{"compound": "ordered Ba0.5Ca0.5Mn2Bi2", "space_group": "Pm", "method": "r2SCAN", "remark": "not the ground state", "calculated band gap [eV]": 0.00}